First-principles data

According to r2SCAN, LaAgSb2 in P4/nmm has a ρ of 7.57 g cm⁻³, an energy relative to the most stable decomposition products of -74 meV atom⁻¹, an atomization energy per atom of 3.82 eV/atom and a D(E_F) of 0.17 per eV per atom. According to HSEsol, TlCdBr3 in Pm-3m has a theoretical E_g (direct) of 2.72 eV, a theoretical fundamental gap including spin–orbit effects of 1.79 eV, a ρ of 5.88 g cm⁻³ and an energy relative to the most stable decomposition products of 89 meV atom⁻¹. At the r2SCAN level, NaRh₆SiP₃ in P6̄m2 shows a bulk modulus B of 210 GPa. At the r²SCAN+D3 level, Ti₂N₂BrCl in Pmm2 shows an average volume per atom of 17.4 A^3/atom.